Computed values

aqueous [WF(OH)4(H2O)]⁻, octahedral, triplet by ωB97M-V/SMD//B3LYP-D4 with no outer waters → intrinsic atomic orbital charge on W 1.74 e, intrinsic atomic orbital charge on the F ligand -0.71 e, mean intrinsic atomic orbital charge per hydroxide ligand -0.54 e, intrinsic atomic orbital charge on the water ligand 0.14 e, intrinsic atomic orbital charge on the most positive H 0.431 e, spin population on W 1.83